r2SCAN+rVV10 predicts that an ultrathin sheet of WMo₂S₄Te₂ [Cm, no. 8] (layer number N = 1) has an E_vac − E_CBM of 3.8 eV.
optB86b-vdW predicts that the (110) surface of InAlAsSb [Pmn2₁, no. 31] (11.2 Å thick layer) has an E_vac − E_CBM of 4.1 eV.